{"compound": "Co2Al2Si", "space_group": "P-3m1", "system": "(0001) surface, ending in Al over Co", "method": "DFT (r2SCAN)", "work function Φ [eV]": 4.4}
{"compound": "orthorhombic platinum dibismuthide", "system": "(010) surface plane, Bi-terminated, with Pt beneath", "method": "r2SCAN+rVV10", "work function Φ [eV]": 4.5}